Computed values

Y5CSe4 (I4/m) / rev-vdW-DF2 / mass density 5.76 g/cc / energy relative to the most stable decomposition products 28 meV atom⁻¹ / electronic DOS g(EF) 0.45 per eV per atom
orthorhombic Ge2Si2Sm3 (Immm, orthorhombic) / r²SCAN / mass density 6.97 g/cc / energy relative to the most stable decomposition products 10 meV atom⁻¹ / electronic DOS g(EF) 0.28 per eV per atom
tetragonal Ga2O6Sr3 (I4/mmm, tetragonal) / r²SCAN / mass density 5.53 g/cc / energy relative to the most stable decomposition products 16 meV atom⁻¹ / E_coh 5.20 eV atom⁻¹
orthorhombic CuGaMg2S4 (Pmn21, orthorhombic) / r²SCAN / mass density 3.12 g/cc / energy relative to the most stable decomposition products 35 meV atom⁻¹ / E_coh 3.91 eV atom⁻¹
orthorhombic HfN3Zr5 (Cmmm, orthorhombic) / r²SCAN / mass density 7.80 g/cc / energy relative to the most stable decomposition products 2 meV atom⁻¹ / E_coh 6.84 eV atom⁻¹ / electronic DOS g(EF) 0.42 per eV per atom
baddeleyite-type FOSc / r²SCAN / mass density 3.87 g/cc / energy relative to the most stable decomposition products -28 meV atom⁻¹ / E_coh 6.66 eV atom⁻¹
monoclinic Bi3S2Te2 (C2/m, monoclinic) / r²SCAN / mass density 6.67 g/cc / energy relative to the most stable decomposition products 135 meV atom⁻¹ / electronic DOS g(EF) 0.38 per eV per atom
triclinic Bi3O7Sb (P-1, triclinic) / r²SCAN / mass density 8.65 g/cc / energy relative to the most stable decomposition products -13 meV atom⁻¹ / E_coh 4.09 eV atom⁻¹
orthorhombic Au2Bi2Ca3 (Immm, orthorhombic) / r²SCAN+rVV10 / mass density 7.87 g/cc / energy relative to the most stable decomposition products 97 meV atom⁻¹ / E_coh 3.56 eV atom⁻¹ / electronic DOS g(EF) 0.39 per eV per atom
Bi2Sn3Te2S4 (R-3m) / r²SCAN+rVV10 / mass density 6.32 g/cc / energy relative to the most stable decomposition products 55 meV atom⁻¹ / E_coh 3.37 eV atom⁻¹
cubic Al2BNi6 (Fm-3m, cubic) / r²SCAN / mass density 7.24 g/cc / energy relative to the most stable decomposition products 13 meV atom⁻¹ / E_coh 5.04 eV atom⁻¹ / electronic DOS g(EF) 0.53 per eV per atom
trigonal NaS3Sc2 (P-3m1, trigonal) / r²SCAN / mass density 3.01 g/cc / energy relative to the most stable decomposition products 2 meV atom⁻¹ / E_coh 5.05 eV atom⁻¹ / electronic DOS g(EF) 0.27 per eV per atom
orthorhombic Cu2SnTh2 (Cmmm, orthorhombic) / r²SCAN / mass density 10.28 g/cc / energy relative to the most stable decomposition products 5 meV atom⁻¹ / E_coh 4.96 eV atom⁻¹ / electronic DOS g(EF) 0.80 per eV per atom
pyrite-type CdO2 / r²SCAN / mass density 6.39 g/cc / energy relative to the most stable decomposition products 176 meV atom⁻¹ / E_coh 2.90 eV atom⁻¹
orthorhombic Cd9La11Ru4 (Cmmm, orthorhombic) / r²SCAN / mass density 7.49 g/cc / energy relative to the most stable decomposition products 17 meV atom⁻¹ / E_coh 3.61 eV atom⁻¹ / electronic DOS g(EF) 0.75 per eV per atom
Sb2AsS2 (C2/m) / optB86b-vdW / mass density 5.24 g/cc / energy relative to the most stable decomposition products 0 meV atom⁻¹ / electronic DOS g(EF) 0.01 per eV per atom; vs expt.: density 5.21 g/cm³ (pääkkönenite, calculated from X-ray cell)